First-principles data

HSE06 hybrid DFT run on AuIn2AlO6 (#2) finished: CBM effective mass = 0.30 m₀
DFT-LDA run on CdPb2O2I2 (#12) (remark: doubtful) finished: CBM effective mass = 0.39 m₀
r2SCAN+D3(BJ)-ATM run on TlGaSSe (P63mc) finished: CBM effective mass = 0.11 m₀
GGA-PBEsol run on Pb2SnF8 (C2/m) finished: CBM effective mass = 0.93 m₀
GGA-PBEsol run on CsRbMg2As2 (P4mm) finished: CBM effective mass = 0.14 m₀
TASK run on Ba2CuO2F (R-3m) finished: CBM effective mass = 1.12 m₀
GGA-PBEsol run on Cs2AsBr5 (#107) finished: CBM effective mass = 0.75 m₀
optB88-vdW run on Sr4N2HI (#166) finished: CBM effective mass = 0.74 m₀
HSE06 hybrid DFT run on InB3AsPSb2 (#1) finished: CBM effective mass = 0.25 m₀
r2SCAN+D3(BJ) run on K2Bi2O2SSe (P4mm) finished: CBM effective mass = 0.26 m₀
HSE06 hybrid DFT run on MgBaOS (#186) finished: CBM effective mass = 0.31 m₀
r2SCAN+SOC run on In3AsS2Se4 (#8) (remark: doubtful) finished: CBM effective mass = 0.55 m₀
GGA-PBEsol run on ZnSiO3 (#38) finished: CBM effective mass = 0.42 m₀
HSE06 hybrid DFT run on Lu2LiO3H (#71) finished: CBM effective mass = 0.42 m₀
MN15-L run on GaBP2 (P3m1) finished: CBM effective mass = 0.38 m₀
r2SCAN meta-GGA run on GaInCuNaTe4 (#82) finished: CBM effective mass = 0.11 m₀
HSE06 hybrid DFT run on BeSrAsH (#156) finished: CBM effective mass = 0.53 m₀
LAK run on Al3AsSb2 (#44) finished: CBM effective mass = 0.39 m₀
SOGGA run on In4AlAs2P3 (Imm2) finished: CBM effective mass = 0.05 m₀
r2SCAN meta-GGA run on CdAg2GeSe2S2 (#5) finished: CBM effective mass = 0.11 m₀
r2SCAN+D4 run on CaH2CdO2Cl2 (#156) finished: CBM effective mass = 0.47 m₀
DFT-LDA run on MgB2Se4 (#87) finished: CBM effective mass = 0.47 m₀
r2SCAN meta-GGA run on TiNa2O3 (#44) (remark: doubtful) finished: CBM effective mass = 4.08 m₀
r2SCAN meta-GGA run on Ag2ZnBr4 (I-4) finished: CBM effective mass = 0.29 m₀